When anti-site disordering in niobium trialuminide (I4/mmm, #139) (D0_22 phase, LRO parameter η = 0.75, 1 = fully ordered, 0 = fully disordered) is calculated with PBEsol, the shortest Nb–Nb distance is 2.73 Å, the shortest Nb–Al distance is 2.66 Å and the shortest Al–Al distance is 2.66 Å.